DFT results

formula  space group  theory  remark  result
LiAg2PCl6  R3  BLYP+D3  doubtful: it includes the strain energy of another functional's geometry  formation energy from the elements -1.00 eV per atom
Mg₄ZnSeTe₄  I4̄m2  r²SCANh  -  calculated E_g (direct) 2.946 eV